We ran GGA-PBEsol on Cd3Hg5Te10Zn2 in P1 and found that its mean bond length at the Hg site for 4-fold coordination is 2.816 Å.

When Hg2S3Te6Zn7 in Cm is calculated with r²SCAN, the mean bond length at the Hg site for 4-fold coordination is 2.728 Å and the mean bond length at the Zn site for 4-fold coordination is 2.563 Å.

We ran GGA-PBEsol on Cl4Cs2Hg in P2_1 and found that its mean bond length at the Hg site for 4-fold coordination is 2.499 Å.

When Cd4Hg4SSeTe6 in Pmm2 is calculated with r²SCAN, the mean bond length at the Hg site for 4-fold coordination is 2.796 Å.